LaHg2 in P6/mmm (-3% biaxial strain in the (0001) plane, other dimensions held) was studied in PBE, where its computed E_gap equals 0.0 eV.
Within LDA, CsCl-type indium monoselenide (remark: doubtful) is found to have a mean density of states in a window of roughly ±0.2 eV centred on EF of 0.409 states/eV per atom.
Within PBEsol0, Ba2ZrTiO6 in P4/mmm (+2% uniaxial strain along [001]) is found to have a computed direct gap Eg,dir of 4.131 eV.
SnGeSi2O8 in Cmm2 was studied in SevenNet-l3i5 (machine-learned potential), where its formation energy equals -2.0 eV per atom.
Within PET-OMat-S (machine-learned potential), Ge5Se4Te in C2/m is found to have a shear modulus (VRH average) of 31.41 GPa, an E_Hill of 77.25 GPa, a polycrystalline Poisson's ratio ν (Hill average) of 0.230, a vL (polycrystal) of 3.977 km s⁻¹, a transverse wave speed cT in a polycrystalline solid of 2.356 km s⁻¹ and a Debye temperature ΘD from the average sound velocity of 270.6 K.
Within PBEsol, Nb3WNi4Si4 in Pm is found to have a formation energy of -0.7 eV per atom.
Within PBEsol, intermetallic Mg10InPb in P-62m is found to have a D_calc of 3.417 g/cm³, an average nearest-neighbor distance of 3.144 angstrom, a length of lattice vector a of 5.557 angstrom, a c of 10.27 angstrom and an average In-site bond length (12 nearest neighbors) of 3.175 angstrom.
cesium lithium chromate (CsLiCrO4) in F-43m (-1.5% biaxial strain in the (111) plane) was studied in PBE (remark: doubtful), where its hole conductivity effective mass (directional harmonic mean) equals 2.678 m_e.
Within PBE0@PBE, ZnI2O6 in P21 is found to have a computed direct gap Eg,dir of 5.621 eV.
VMo3N4 (vanadium molybdenum nitride) in P-3m1 was studied in LDA (remark: doubtful: it includes the strain energy of another functional's geometry), where its formation energy equals -1.0 eV per atom.
ZrTi3N4 (zirconium titanium nitride) in C2/m was studied in PBE, where its computed E_gap equals 0.0 eV.
Ti2CrAg2 in I4/mmm (at 7.5 GPa) was studied in CHGNet 0.3.0 (machine-learned potential) (remark: doubtful: it relaxed to a cell whose proportions differ from the given one's by over 8%), where its average volume per atom equals 16 Å3/atom.